Computed values

compound	space group	case	method	result
Th10Sn7	P-31m	-	DFT-PBE	volume 30.8 Å3/atom
O in a 2.7 µm thick Si layer doped to 3 × 10¹⁴ cm⁻³	-	-	VASP (PBE, full mesh)	Et − Ev of the first level 0.900 eV; conduction band edge minus last level energy 0.254 eV; base-10 logarithm of the dark current density -19.5 A/cm²
BaPt2Si2(001) surface	I4/mmm	-	DFT-r2SCAN	work function Φ 1.34 eV
LaRh2B2C	I4/mmm	(101) surface	DFT-r2SCAN	work function Φ 2.70 eV
ThSn2O4	I4/mmm	-	vdW-DF-cx	calculated Eg^dir 1.61 eV
sulvanite-type Cu3VTe4	P-43m	-	r²SCAN+rVV10	ρ 6.25 g cm⁻³; decomposition energy ΔEd (compound minus competing phases) -28 meV atom⁻¹; E_coh per atom 3.69 eV atom⁻¹
H–Si(O)–O–Si–H dimer under +1% strain	-	-	DFT-PBE	destabilization energy from strain and crowding 0.78 eV per dimer; IE 4.95 eV
P-doped SiC (3×10¹³ cm⁻³) under +0.6% strain	-	-	VASP (PBEsol)	E_bind 44.0 meV; r.m.s. radius 2.98 nm; impurity freeze-out temperature 54.4 K